Computed values

| Compound | Space group | System | Functional | Remark | Result |
|---|---|---|---|---|---|
| MoRh2Co | Pmm2 | - | r2SCAN | - | net spin moment 0.26 μB/atom |
| Mg4ZnGa | P4/mmm | (110) surface, 9.2 Å film | r2SCAN+rVV10 | - | surface energy σ 0.84 J/m² |
| Mn2Fe5Al | I4/mmm | (100) surface, 7.7 Å film | PBEsol | - | DOS within ~0.2 eV of EF 1.298 states/eV per atom; spin polarization near EF 11.02 %; maximum spin magnetic moment on a single atom 2.390 μB |
| TiMo3Se2Te6 | P3m1, trigonal | Sb atom occupying a Mo lattice site (SbMo) (site 2 of 3), 16.7% Sb-doped | r2SCAN+rVV10 | - | a 3.559 angstrom; lattice parameter c 27.89 angstrom; mean dopant–neighbour distance over the 6 closest atoms 3.014 angstrom; atomic volume change ΔΩ/Ω0 2.269 % |
| Cu4Zn2Si2TeSe7 | P1, triclinic | long dopant–dopant distance | vdW-DF2 | - | theoretical widest band gap in the vicinity of the Fermi level 0.444 eV; theoretical energy of the lowest unoccupied state relative to the highest occupied state 0.444 eV |
| Zn5S2SeTe2(11-20) surface | R3m, rhombohedral | film 8.1 angstroms in thickness | HSE06 | - | theoretical Eg 2.82 eV |
| HfTaSe3Te | P3m1 | neutral Se vacancy (site 3 of 3), 24-atom cell | HSE06+D3(BJ) | - | DOS within ~0.4 eV of EF 0.298 states/eV per atom |
| Pt2Cu(10-11) surface | R-3m, rhombohedral | film 11.6 angstroms in thickness | r2SCAN | - | surface energy σ 1.66 J/m² |
| PbSnS2 | P2_1/c, monoclinic | Al atom occupying a Pb lattice site (AlPb), 1/8 substitution | HSE06 | doubtful: it includes the strain energy of another functional's geometry | substitution energy E_sub -0.03 eV |
| RhPt2Zn | Cmmm, orthorhombic | - | PBEsol | - | DOS within ~0.4 eV of EF 0.745 states/eV per atom |
| MgZrPdCu(1 1 0) surface | F-43m, cubic | film 6.8 angstroms in thickness | HSE06 | doubtful | DOS within ~0.2 eV of EF 0.442 states/eV per atom |
| NbCrB8 | C2/m, monoclinic | - | HSE06 | - | DOS within ~0.4 eV of EF 0.156 states/eV per atom; modulus of rigidity (Hill average) 226.7 GPa; isotropic Young's modulus in the Voigt–Reuss–Hill (VRH) scheme 531.9 GPa; highest phonon frequency at q = 0 for the cell used in the calculation 947.2 cm-1; E_mix (ref. CrB4 and NbB4, both Immm) 60.40 meV/atom; Hill-averaged Poisson ratio 0.173 |
| SrMgZn(1 0 1) surface | P4/nmm, tetragonal | film 7.9 angstroms in thickness | HSE03 | - | DOS within ~0.2 eV of EF 0.671 states/eV per atom |
| Sc3SiC | Pm-3m, cubic | neutral vacant Sc site (VSc), 40-atom simulation cell | r2SCAN | - | DOS within ~0.4 eV of EF 0.359 states/eV per atom |
| PtCo2NiIrAl5 | Cm | - | MACE-MPA-0 (machine-learned potential) | - | elastic Debye temperature θD 396.2 K |
| La3Au2Ag3 | P31m, trigonal | - | r2SCAN | - | DOS within ~0.4 eV of EF 0.729 states/eV per atom |